First-principles data

Ca2MgZnBi4 [C2], Au substituting for Zn, 1 in 4
functional: r²SCAN
ΔE_sub: -0.43 eV

Gd2O4Zn [C2/m], Al on the Zn site (AlZn), 1 in 4
functional: r²SCAN
ΔE_sub: -2.48 eV